cubic Li2AgPd(110) slab [Fm-3m], slab thickness = 6.3 Å
functional: PET-OMat-S (machine-learned potential)
γ_surf: 0.77 J m⁻²

tetragonal CoF2 (cobalt fluoride) [P42/mnm], (001) surface plane, slab thickness = 8.0 Å
functional: PBE+U
remark: doubtful: it includes the strain energy of another functional's geometry
γ_surf: 0.97 J m⁻²

orthorhombic TiTaNbC3(010) slab [Imm2], slab thickness = 4.4 Å
functional: PBEsol
γ_surf: 2.03 J m⁻²

tetragonal MgHg2Te3(100) slab [I-4m2], slab thickness = 6.9 Å
functional: SevenNet-l3i5 (machine-learned potential)
γ_surf: 0.16 J m⁻²

LuNiZnIn [F-43m], (110) surface, 9.1 Å film
functional: WC
remark: doubtful: it includes the strain energy of another functional's geometry
γ_surf: 1.24 J m⁻²

FeB-type titanium monosilicide(010) slab, slab thickness = 9.1 Å
functional: MACE-MPA-0 (machine-learned potential)
γ_surf: 1.96 J m⁻²

MnP-type nickel monosilicide(001) slab [Pnma], slab thickness = 5.6 Å
functional: r2SCAN
remark: doubtful: it includes the strain energy of another functional's geometry
γ_surf: 2.01 J m⁻²

NbW [Cmmm], (100) surface, 9.6 Å film
functional: PBE
remark: doubtful: it includes the strain energy of another functional's geometry
γ_surf: 3.33 J m⁻²